According to HSE06, substitutional F at the O site in low-density amorphous InGaZnO4 (ρ = 5.24 g/cm³) (in place of an O atom that was bonded to Zn at 1.86 and 1.89 Å and In at 2.05 Å, Fermi level at the bottom of the conduction band, with 1/2 F2 and 1/2 O2 as references) (remark: a learned potential made the glass; not checked against measurements; one site in one model) has a formation energy of the defect in the +1 charge state of -0.91 eV.
According to r2SCAN+rVV10//rev-vdW-DF2, CCHCH(C)O* → CCHO* + CHC* on Ir(211) (remark: not checked against measurements) has a reaction energy relative to isolated adsorbed species, without coadsorbate interactions of -1.05 eV.